Calculated properties

Si(001)-(2×1) with all other surface sites capped by H, reaction SiH3* → SiH* + H2(g) (elimination from an adsorbed fragment; the group's H leaves with one of its own H atoms) at the two atoms of one dimer (Si-SiH3 and Si-H), 2.36 nm² cell | RPBE//r2SCAN+rVV10 (remark: not checked against measurements) | activation barrier 1.99 eV | reverse barrier (from the adsorbed products) 0.11 eV | overall barrier (largest rise from any state to a later one, desorption included) 2.10 eV
adsorbate-free Si(001)-(2×1), reaction PH3(g) → PH2* + H* (dissociative adsorption; PH2 goes to the Si atom and H to the Ge atom) at neighbouring atoms of two dimers in one row (bare Si and bare Ge), 2.36 nm² cell | rev-vdW-DF2//r2SCAN+rVV10 (remark: r2SCAN+rVV10 missed its lab check on barriers; a state with two lone dangling bonds may have a lower, spin-polarized form) | activation barrier (from the adsorbed state) 0.60 eV | transition-state energy (relative to the separated reactants) -0.51 eV | reverse barrier 0.82 eV